Q: What does r2SCAN give for the Ti atom at the [1-100]-axis symmetric tilt grain boundary on the (11-22) plane of hcp Ru (Ru-site substitution at the loosest site, GB area per solute 0.95 nm²) (remark: this method missed its lab check)?
A: The impurity segregation energy with respect to the substitutional position in bulk Ru (negative = attractive) is -0.28 eV.